DFT results

At the r²SCAN+D4, for its lowest face level, Al4Ag3 (R-3m) shows a surface energy of 0.97 J/m² and a work function of 4.26 eV.
According to HSE06+D3, Bi2Sr3Te2S4 (R-3m) (remark: with a line 90% as strong at 204 cm⁻¹) has a frequency of the strongest infrared line in HSE06 of 188 cm⁻¹.
According to r2SCAN, Ga2ZnS4(101) surface (P-42m) has a surface energy of 0.60 J/m2.
According to an independent-particle absorption spectrum (r²SCAN+rVV10, shifted to HSE06's gap), In2MnF6 (Imma) has a limiting solar efficiency of a film 30 nm thick of 0.125 %, a computed height of the onset of absorption above the band gap of 0.04 eV, a birefringence at 589 nm of 0.064 and a refractive index at 589 nm of 1.60.
At the r2SCAN level, Er4SiTe3 (Cmmm) shows a ratio of the second-greatest to the greatest of the three principal plasma energies of 0.87, a share of sunlight that a flat surface absorbs of 61 %, a transmittance of daylight through a film 10 nm thick of 47 %, a plasmonic quality −ε1/ε2 at 300 nm of 0.00, a reflectance at 300 nm of 32 % and a contrast of the reflectance between polarisations at 300 nm of 2 points.
According to HSE06, Cd2Si2AsP3 (C2) has a computed band gap of 1.91 eV.
At the r2SCAN level, CuMg2InSe4 (Cm) shows a lattice thermal conductivity along a at 300 K by the Boltzmann equation in r2SCAN of 3.85 W/(m K), a lattice thermal conductivity along b at 300 K by the Boltzmann equation in r2SCAN of 4.42 W/(m K), a lattice thermal conductivity along c at 300 K by the Boltzmann equation in r2SCAN of 3.22 W/(m K), a free path beyond which half of the heat is carried at 300 K by the Boltzmann equation in r2SCAN of 68.4 nm, a mean lattice thermal conductivity with one isotope of each element at 300 K by the Boltzmann equation in r2SCAN of 3.90 W/(m K) and a share of the heat-carrying phonons' scattering that is by four-phonon collisions at 300 K by the Boltzmann equation in r2SCAN of 16.0 %.
At the HSE06 level, SnCd2GeP4 (I-4) shows a complexity factor of the electrons in HSE06 of 0.9, an electron mass in HSE06, in the lightest direction of 0.10 mₑ, an electron mass in HSE06, in the heaviest direction of 0.11 mₑ, a least vertical distance from the electrons' band to the next, near its edge, in HSE06 of 0.66 eV, an assured complexity factor of the electrons in HSE06 of 0.9 and an assured density-of-states mass of the electrons in HSE06 of 0.10 mₑ.
At the r2SCAN level, defect chalcopyrite Ga2HgS4 (I-4) shows a density of 4.86 g/cm³, an energy above competing phases of -27 meV/atom and a cohesive energy of 3.22 eV/atom. Experimentally, it has a density of 4.95 g/cm³ (direct experimental density, not x-ray).
According to r²SCAN+rVV10, Ho2Ir5B4 (Fmmm) (remark: 4f moments left out) has a net magnetic moment of 0.00 μB/atom.
According to G₀W₀@HSE06 with spin-orbit coupling, WBSe (R-3m) (start: HSE06) has a margin of the class by G0W0 of 0.78 eV and an inversion energy by G0W0 (negative if inverted) of 0.78 eV.
At the rev-vdW-DF2 level, Mg2Al2TeSe4 (P-3m1) shows a formation energy of -0.94 eV/atom.